Computed values

## Cl segregated to the coincidence interface between Cu(001) and TiN(001), 0.83 nm² of interface per solute atom, surface cell ratio 13:9, relative rotation 33.7°, residual TiN strain 1.5% / 1.5%
r2SCAN meta-GGA results
remark: not checked against measurements; an idealized interface, with no sites tried inside the TiN; a lower, rearranged form on a fracture surface isn't counted; a lower, rearranged form isn't counted
free-surface segregation energy from a substitutional site in bulk Cu (negative if bound) (solute on the Cu fracture surface): -3.99 eV

## Co at the Cu(111)/β-Si3N4(0001) coincidence interface, 0.50 nm² of interface per solute atom, surface cell ratio 9:1, relative rotation 0°, residual Si3N4 strain -0.3% / -0.3%
r2SCAN meta-GGA results
remark: not checked against measurements; an idealized interface, with no sites tried inside the Si3N4; the conductor would break within itself first; the fracture surfaces are metastable
free-surface segregation energy from a substitutional site in bulk Cu (negative if bound) (solute on the Cu fracture surface): 0.02 eV

## Zr segregated at the Σ3 (112)[1-10] symmetric tilt grain boundary in fcc Cu, solute coverage of one atom per 0.63 nm²
r2SCAN meta-GGA results
remark: not checked against measurements
free-surface segregation energy from a substitutional site in bulk Cu (negative if bound) (solute at its most stable site on either fracture surface): -0.45 eV

## Cr at the Cu(111)/α-Al2O3(0001) coincidence interface with O-terminated α-Al2O3, 0.72 nm² of interface per solute atom, surface cell ratio 13:4, relative rotation 13.9°, residual Al2O3 strain -4.2% / -4.2%
r2SCAN meta-GGA results
remark: not checked against measurements; an idealized interface, with no sites tried inside the Al2O3; a lower, rearranged form isn't counted; the host has moments that may be an artifact; the conductor would break within itself first; the fracture surfaces are metastable; the bare oxygen-rich face may have a lower form
free-surface segregation energy from a substitutional site in bulk Cu (negative if bound) (solute on the Cu fracture surface): -0.42 eV

## Ta at the coincidence interface of Cu(111) with Ta-terminated WC-type TaN(0001), 0.66 nm² of interface per solute atom, surface cell ratio 4:3, relative rotation 30°, residual TaN strain -0.6% / -0.6%
r2SCAN meta-GGA results
remark: not checked against measurements; an idealized interface, with no sites tried inside the TaN; the host has moments that may be an artifact; the conductor would break within itself first
free-surface segregation energy from a substitutional site in bulk Cu (negative if bound) (solute on the TaN fracture surface): 0.09 eV

## Zr atom at the Cu/Ta2N coincidence interface with Cu(111) parallel to Ta-terminated trigonal Ta2N(0001), 0.72 nm² of interface per solute atom, surface cell ratio 13:9, relative rotation 13.9°, residual Ta2N strain -1.2% / -1.2%
r2SCAN meta-GGA results
remark: not checked against measurements; an idealized interface, with no sites tried inside the Ta2N; the conductor would break within itself first
free-surface segregation energy from a substitutional site in bulk Cu (negative if bound) (solute on the Cu fracture surface): -0.35 eV

## Ni at the coincidence interface of Cu(111) with Ru(0001), one solute atom per 0.72 nm², matched at 13:12 surface cells, rotated by 16.1°, Ru strained by -2.7% and -2.7%
r2SCAN meta-GGA results
remark: not checked against measurements; an idealized interface, with no sites tried inside the Ru; the conductor would break within itself first
free-surface segregation energy from a substitutional site in bulk Cu (negative if bound) (solute on the Ru fracture surface): 0.82 eV

## Cl at the Cu(111)/C-terminated 3C-SiC(-1-1-1) coincidence interface, 0.72 nm² of interface per solute atom, surface cell ratio 13:9, relative rotation 13.9°, residual SiC strain -1.4% / -1.4%
r2SCAN meta-GGA results
remark: not checked against measurements; an idealized interface, with no sites tried inside the SiC; includes a transfer of charge that parted faces wouldn't have
free-surface segregation energy from a substitutional site in bulk Cu (negative if bound) (solute on the SiC fracture surface): -3.62 eV

## S at the coincidence interface of Cu(111) with bcc Ta(110), one solute atom per 0.78 nm², matched at 14:10 surface cells, rotated by 10.2°, Ta strained by 3.1% and -2.7%
r2SCAN meta-GGA results
remark: not checked against measurements; an idealized interface, with no sites tried inside the Ta; the conductor would break within itself first
free-surface segregation energy from a substitutional site in bulk Cu (negative if bound) (solute on the Ta fracture surface): -4.43 eV

## S at the coincidence interface of Cu(111) with O-terminated α-quartz SiO2(0001), one solute atom per 0.66 nm², matched at 4:1 surface cells, rotated by 0°, SiO2 strained by 2.8% and 2.8%
r2SCAN meta-GGA results
remark: not checked against measurements; an idealized interface, with no sites tried inside the SiO2; the conductor would break within itself first; the bare oxygen-rich face may have a lower form
free-surface segregation energy from a substitutional site in bulk Cu (negative if bound) (solute on the Cu fracture surface): -2.80 eV